Computed values

Al2GaP2As (11-20) (P3m1), d_slab = 7.8 Å by PBEsol -> EA 4.35 eV
B4 MgO (10-10), d_slab = 14.3 Å by HSE06 -> EA 2.16 eV; vs experimental value: MgO (Fm-3m): electron affinity 1 eV
HInO2 (100) (Pmn2_1), d_slab = 9.9 Å by HSE06@PBE -> EA 4.54 eV
Sn2SSe3 (Pc), isolated sheet, 2L by r²SCAN+D3(BJ) (remark: doubtful) -> EA 5.16 eV